Calculated properties

[DFT-r2SCAN] Pb2GaNbO6 (space group P4/mmm): calculated smallest valence-to-conduction band gap at the same k-point = 1.592 eV
[DFT-PBEsol] Sn6Cu5Co (space group P-3m1, trigonal): average volume per atom = 17.9 Å³/atom
[DFT (LDA)] In2SeS (space group P-6m2, hexagonal) (remark: doubtful: the gap is so narrow that the bands may be inverted): electron effective mass = 0.06 mₑ
[PET-OMat-S (machine-learned potential)] alpha-quartz-type FePO4, -1.5% biaxial strain in the (11-20) plane (remark: not the ground state): energy difference ΔE with respect to the unstrained lattice = 1.137 meV per atom, average in-plane stress (tensile positive) = -0.827 GPa
[DFT-PBE] Nb3V3SnGe (space group Pmm2), -2.4% uniaxial strain along [010], other dimensions held: DOS within ~0.2 eV of E_F = 1.306 states/eV per atom, energy difference ΔE with respect to the unstrained lattice = 7.425 meV per atom, σ (uniaxial, tension positive) = -6.372 GPa
[DFT-PBE] Ga2TlP3 (space group I-4m2, tetragonal): min. optical phonon freq. at Γ (imag. as negative) = 51.20 1/cm
[DFT-r2SCAN] I2O5 (space group P21/c), -1.5% biaxial strain in the (010) plane: d_max from O to its first coordination shell = 1.980 Å, out-of-plane strain ε_⊥ for the (010) orientation = 1.081 %
[rVV10] MgSnO2 (space group P4mm, tetragonal): density = 4.012 g cm⁻³, average nearest-neighbor distance = 2.071 Å, a = 3.900 Å, unit-cell edge length c = 4.763 Å, mean Mg-site bond distance (CN = 4) = 2.013 Å
[MACE-MPA-0 (machine-learned potential)] Zr2HfS6 (space group I4/mmm, tetragonal) (remark: without LO-TO splitting): maximum zone-center phonon frequency (no LO-TO splitting) = 280 1/cm
[GLLB-SC] B2 CsI: orientationally averaged effective hole mass (harmonic average) = 1.126 mₑ
[LDA (VWN)] Ga3PAs2 (space group Cc, monoclinic), +2.25% biaxial strain in the (010) plane: calculated band gap = 0.27 eV
[DFT-r2SCAN] ReWO6 (space group P4/mmm, tetragonal) (remark: doubtful: it includes the strain energy of another functional's geometry): formation energy = -2.01 eV atom⁻¹
[DFT-PBEsol] AlGaInSb3 (space group P3m1, trigonal): density = 5.179 g cm⁻³, average nearest-neighbor distance = 2.684 Å, a = 4.431 Å, unit-cell edge length c = 10.88 Å, mean Sb-site bond distance (CN = 4) = 2.717 Å
[DFT-PBEsol] GeSi7 (space group Pmm2, orthorhombic), at 2 GPa: a = 3.837 Å, unit cell dimension b = 7.672 Å, unit-cell edge length c = 5.407 Å, density = 2.809 g cm⁻³, average nearest-neighbor distance = 2.339 Å
[DFT-r2SCAN] InSc4YN6 (space group C2/m, monoclinic), +1.6% biaxial strain in the (001) plane (remark: doubtful): electron effective mass = 0.42 mₑ
[PET-MAD-S 1.6 (machine-learned potential)] Sn3C2Ge (space group I-4m2, tetragonal): shear modulus (VRH average) = 44.85 GPa, Young's modulus (Voigt–Reuss–Hill average) = 116.2 GPa, C11 = 155.2 GPa, C12 = 52.06 GPa, C13 = 73.36 GPa, C33 = 143.2 GPa
[DFT-PBE] Al2YN3 (space group P-3m1, trigonal): min. optical phonon freq. at Γ (imag. as negative) = 132.7 1/cm, ε_∞ (isotropic average) = 7.604, directionally averaged long-wavelength refractive index = 2.757
[DFT (LDA)] GeSb2Se4, sheet (remark: doubtful): electron affinity (EA) = 5.52 eV
[DFT-r2SCAN] Nb2Se5 (space group Pbam): formation energy = -0.56 eV atom⁻¹
[HSE06@PBE] CdMgSSe (space group Pmm2, orthorhombic), -0.5% uniaxial strain along [010]: calculated smallest valence-to-conduction band gap at the same k-point = 2.572 eV
[MACE-MPA-0 (machine-learned potential)] ScCaRbN2 (space group P-4m2, tetragonal) (remark: without LO-TO splitting): maximum zone-center phonon frequency (no LO-TO splitting) = 499 1/cm
[DFT-PBEsol] NaI (space group Fm-3m, cubic), +0.8% biaxial strain in the (110) plane: min. optical phonon freq. at Γ (imag. as negative) = 110.8 1/cm, ε_∞ (isotropic average) = 3.467, directionally averaged long-wavelength refractive index = 1.862 [experiment: unstrained NaI (Fm-3m): refractive index 1.85 (298 K, Tl-activated); unstrained NaI (rock-salt, Fm-3m): electronic permittivity 2.91 (square of optical refractive index)]
[DFT-PBE] Al3Zr2C4 (space group P6_3/mmc, hexagonal), -2% uniaxial strain along [11-20]: average volume per atom = 11.9 Å³/atom
[DFT-PBEsol] ZnIrTaZr (space group P4mm, tetragonal): formation energy = -0.32 eV atom⁻¹
[DFT-PBE] PbLaAlO4 (space group I4mm): average volume per atom = 13.3 Å³/atom
[MACE-MPA-0 (machine-learned potential)] AgMgHBr2 (space group P2/m): min. optical phonon freq. at Γ (imag. as negative) = 12.97 1/cm
[PET-MAD-S 1.6 (machine-learned potential)] BiAlSr2O6 (space group Fm-3m, cubic), at 6 GPa: average volume per atom = 12.1 Å³/atom
[MACE-MPA-0 (machine-learned potential)] AlNb (space group C2/m, monoclinic): average volume per atom = 17.0 Å³/atom
[DFT-PBE] MnLiS2 (space group R-3m, rhombohedral), -1.5% biaxial strain in the (10-10) plane (remark: not the ground state): magnetization M = 1.00 μB per atom
[rigid-ion Morse (force field)] cubic SrTiO3 (space group Pm-3m), +3% uniaxial strain along [111], other dimensions held: energy difference ΔE with respect to the unstrained lattice = 10.84 meV per atom, σ (uniaxial, tension positive) = 9.354 GPa
[PBE+SOC] Hg3Ca3As2P (space group P-6, hexagonal): DOS within ~0.2 eV of E_F = 0.391 states/eV per atom
[DFT-PBEsol] IrCoNi2Si4 (space group Pm), -1.2% biaxial strain in the (001) plane: DOS within ~0.2 eV of E_F = 0.344 states/eV per atom, energy difference ΔE with respect to the unstrained lattice = 3.795 meV per atom, average in-plane stress (tensile positive) = -4.026 GPa